| Crystal | Space group | Method | Result |
|---|---|---|---|
| HfPuK2Se4 | P2/m | r2SCAN+rVV10 | first-neighbor distance r(Hf–Se) 2.71 Å; first-neighbor distance r(Pu–Se) 2.92 Å; first-neighbor distance r(K–Se) 3.17 Å |
| PtRh2V | P4/mmm | r2SCAN meta-GGA | net spin moment 0.0 μB/atom |